Simulation summary

Compound; Space group; Case; Theory; Highest power factor normalised by the relaxation time at room temperature [×10¹⁰ W/(m K² s)]; Highest power factor normalised by the relaxation time at 600 K [×10¹⁰ W/(m K² s)]; Highest power factor normalised by the relaxation time at 900 K [×10¹⁰ W/(m K² s)]
SnBe2SiP4; I-4, No. 82; n-type conduction; HSE06 with spin–orbit coupling; 10; 31; 60
hexagonal Al2CaO4; -; n-type conduction; r2SCAN with spin–orbit coupling; 2.8; 7.6; 14